TaW7N8 (space group Pm, #6), V_W× center (site 1 of 7), supercell size: 32 atoms by DFT-PBEsol => N(E) within ~0.4 eV of EF 0.380 states/eV per atom
Si2CGe (space group R3m, #160), B_C center, 1 of 7 replaced by DFT-PBEsol (remark: doubtful) => unit cell dimension a 3.418 Å, length of lattice vector c 17.91 Å, ⟨dNN⟩ (dopant site, 4-fold coordination) 2.059 Å, ΔV_atom/V_atom 3.174 %